{"formula": "alpha-aluminium oxide", "case": "Ga–Mg complex (GaAl–MgAl)", "xc": "PBE0", "binding energy E_b for (Ga_Al-Mg_Al)•• formed from Ga_Al• + Mg_Al• (isolated defects minus complex) [eV]": 0.06, "binding energy E_b for (Ga_Al-Mg_Al)• formed from Ga_Al× + Mg_Al• (isolated defects minus complex) [eV]": 0.03, "binding energy E_b for (Ga_Al-Mg_Al)× formed from Ga_Al× + Mg_Al× (isolated defects minus complex) [eV]": 0.04, "binding energy E_b for (Ga_Al-Mg_Al)′ formed from Ga_Al× + Mg_Al′ (isolated defects minus complex) [eV]": 0.01}
{"formula": "monoclinic Co3YO6", "sg": "C2/m", "case": "Y antisite on the Co site (YCo), site 4h at 0 0.17 0.5, in equilibrium with the phases into which the crystal would decompose", "xc": "r2SCAN with HSE06 band edges", "remark": "further charges may be stable", "ΔE_f(q = 0) with the Fermi energy at the VBM [eV]": 2.84, "ΔE_f(q = -1) with the Fermi energy at the VBM [eV]": 6.20, "ΔE_f(q = -2) with the Fermi energy at the VBM [eV]": 9.79, "ΔE_f(q = -3) with the Fermi energy at the VBM [eV]": 13.83}
{"formula": "hexagonal MnCa6N5", "sg": "P63/mcm", "case": "(10-12) surface, top layer Ca, then N, from the bulk band edges", "xc": "HSE06 hybrid DFT", "EA [eV]": 0.56}
{"formula": "trigonal NbBaSbO6", "sg": "P-31c", "case": "N dopant on an O site (NO)", "xc": "r2SCAN with HSE06 band edges", "transition level ε(-1/0) measured from the VBM [eV]": 2.17, "transition level ε(-1/0) measured down from the CBM [eV]": 2.04}
{"formula": "B2 TlYb", "xc": "r2SCAN meta-GGA", "E_f [eV per atom]": -0.54}
{"formula": "orthorhombic Sn2TiCuS5", "sg": "Cmc21", "case": "(001) surface, top layer SnS, then S", "xc": "r2SCAN+rVV10", "workfunction [eV]": 4.83}
{"formula": "orthorhombic lanthanum aluminum oxide", "sg": "Cmcm", "case": "Al vacancy defect (VAl), site 4c at 0 0.41 0.25", "xc": "HSE06 hybrid DFT", "remark": "further charges may be stable", "transition level ε(-3/-1) measured from the VBM [eV]": 2.13, "transition level ε(-3/-1) measured down from the CBM [eV]": 3.95}
{"formula": "2H-tungsten(IV) selenide", "case": "Mo–vacancy complex (MoW–VW)", "xc": "HSE06 hybrid DFT", "binding energy E_b for (Mo_W-Vac_W)× formed from Mo_W× + Vac_W× (isolated defects minus complex) [eV]": 0.01, "binding energy E_b for (Mo_W-Vac_W)′ formed from Mo_W× + Vac_W′ (isolated defects minus complex) [eV]": 0.03, "binding energy E_b for (Mo_W-Vac_W)′′ formed from Mo_W× + Vac_W′′ (isolated defects minus complex) [eV]": 0.05, "binding energy E_b for (Mo_W-Vac_W)′′′ formed from Mo_W× + Vac_W′′′ (isolated defects minus complex) [eV]": 0.10}
{"formula": "Zn0.125Cd0.875GeP2", "sg": "I-42d", "case": "random substitutional alloy", "xc": "r2SCAN meta-GGA", "volume per atom [Å3/atom]": 22.1}
{"formula": "tetragonal MgAg2SiTe4", "sg": "I-42m", "case": "(001) surface, top layer a half-occupied layer of Ag, then 2 Te", "xc": "r2SCAN+rVV10", "surface relaxation Δz of the outer Ag atoms (relative to the slab center, outward positive) [Å]": -1.30}
{"formula": "Cs2In2(Te4O10)(TeO3)2", "sg": "P-1", "case": "(012) surface, ending in O over half a plane of Te and Cs, from the bulk band edges", "xc": "r2SCAN meta-GGA", "EA [eV]": 2.53}
{"formula": "carbon", "case": "Cl_i migration, diamond-cubic, singly positive", "xc": "HSE06 hybrid DFT", "remark": "In earlier runs, with the minimum in another orientation, r2SCAN's value in the smaller cell differed from the larger cell's by 0.24 eV; not checked against measurements", "ΔE_m for three-dimensional migration [eV]": 0.84}
{"formula": "Ge", "case": "W migration by the interstitial mechanism, diamond-cubic, charge 0", "xc": "RPA+ on r2SCAN's orbitals", "remark": "At the highest saddle the closed shell isn't the lowest electronic state; If the spin changes on the way, to 2 unpaired electrons, the barrier in r2SCAN in the smaller cell could be as low as 0.76 eV; If the spin changes on the way, to 4 unpaired electrons, the barrier in r2SCAN in the smaller cell could be as low as 0.84 eV; r2SCAN's gap at that k-point is only 0.20 eV in one structure, and the RPA is unsure at small gaps", "ΔE_m for three-dimensional migration [eV]": 1.13}
{"formula": "monoclinic HfO2", "sg": "P21/c", "case": "N on O's site next to Si on Hf's site", "xc": "HSE06 hybrid DFT", "remark": "the host may rearrange around N_O(+3)", "binding energy E_b for (N_O-Si_Hf)••• formed from N_O••• + Si_Hf× (isolated defects minus complex) [eV]": 2.82}
{"formula": "rhombohedral TiAl2MgO6", "sg": "R3", "case": "Ga dopant on a Ti site (GaTi)", "xc": "r2SCAN with HSE06 band edges", "remark": "further charges may be stable", "transition level ε(-1/0) measured from the VBM [eV]": 1.50, "transition level ε(-1/0) measured down from the CBM [eV]": 3.74}
{"formula": "MnCoGe", "sg": "Pnma", "case": "dilute W solute", "xc": "r2SCAN meta-GGA", "remark": "it replaces Mn; with a chemical potential of -0.31 eV for the replaced atom", "enthalpy of dissolution of the solute from its elemental form [eV]": 0.71}
{"formula": "trigonal SnAlSbO6", "sg": "P-31c", "case": "Ga dopant on a Sn site (GaSn)", "xc": "r2SCAN with HSE06 band edges", "remark": "further charges may be stable", "0–0 transition energy for electron capture starting from charge state 0 [eV]": 2.21, "reorganization energy for electron capture by the q = 0 defect [eV]": 1.16, "⟨ħω⟩ (e⁻ capture, initial q = 0) [meV]": 61, "HR factor S, lower limit (e⁻ capture, charge state 0)": 19.2, "classical CC-diagram barrier to nonradiative electron trapping by a defect of charge 0 [eV]": 0.23, "E_em (radiative e⁻ capture, initial charge 0) [eV]": 1.04}
{"formula": "monoclinic W2Sr3O9", "sg": "C2/c", "case": "vanadium dopant on a W site", "xc": "r2SCAN with HSE06 band edges", "remark": "further charges may be stable", "number of unpaired spins in charge state +3": 0.00, "number of unpaired spins in charge state +2": 1, "number of unpaired spins in charge state +1": 0.00, "number of unpaired spins in charge state -1": 0.00, "number of unpaired spins in charge state -2": 1}
{"formula": "Cu5O2(AsO4)2", "sg": "P-1", "case": "(111) surface, ending in O over O, from the bulk band edges", "xc": "r2SCAN meta-GGA", "EA [eV]": 6.63}
{"formula": "CuMg5O6", "sg": "C2/m", "xc": "r2SCAN meta-GGA", "calculated lowest direct bandgap [eV]": 1.06}
{"formula": "trigonal NbFe3Ba3Si2O14", "sg": "P321", "case": "neutral Si vacancy defect (VSi), Si-rich", "xc": "r2SCAN+U", "defect formation enthalpy ΔH_f [eV]": 12.18}
{"formula": "orthorhombic GaPtAgO4", "sg": "Imma", "case": "(110) surface, top layer a half-occupied layer of Ag, then 2 O", "xc": "r2SCAN meta-GGA", "depth of empty surface states below the conduction band minimum [eV]": 0.47, "directionally averaged tensile surface stress [N/m]": 0.9}
{"formula": "monoclinic AuAgO2", "sg": "P21/c", "case": "Ni dopant on an Ag site (NiAg)", "xc": "r2SCAN with HSE06 band edges", "E_ZPL (hole capture, initial charge 0) [eV]": 0.97, "structural relaxation energy after a defect of charge 0 captures a hole [eV]": 0.15, "avg. phonon energy (h⁺ capture at q = 0) [meV]": 32, "lower limit of the Huang-Rhys parameter for hole capture at q = 0": 4.7, "classical barrier for nonradiative hole capture in charge state 0 [eV]": 1.13, "vertical emission energy for radiative hole capture by the 0 state [eV]": 0.82}
{"formula": "rhombohedral RuLiF6", "sg": "R-3", "case": "(01-12) surface, top layer F, then 2 F", "xc": "r2SCAN meta-GGA", "magnetic moment within the atomic spheres of the uppermost Ru atoms [μB]": 1.57}